Calculated properties

Calculations on Ga16 Nd4 Pt3 (space group P4/mmm) with r2SCAN (remark: 4f moments left out) yield a net magnetic moment of 0.00 μB/atom.
Calculations on Ag1 Ba6 Na23 (space group Fm-3m) with r2SCAN yield a net magnetic moment of 0.00 μB/atom.